Calculated properties

cubic yttrium(III) oxide (Ia-3), F_O–H_i pair, defect charge of 0 | DFT-r2SCAN | net Bader charge of one yttrium atom located 3.8 Å from the centre of the defect: 2.20 e | net Bader charge of one yttrium atom located 3.9 Å from the centre of the defect: 2.20 e | mean Bader charge on 2 Y atoms at 4.0 Å from the defect centre: 2.20 e | net Bader charge of one oxygen atom located 4.3 Å from the centre of the defect: -1.45 e | net Bader charge of one oxygen atom located 4.4 Å from the centre of the defect: -1.45 e | mean Bader charge on 2 O atoms at 4.5 Å from the defect centre: -1.46 e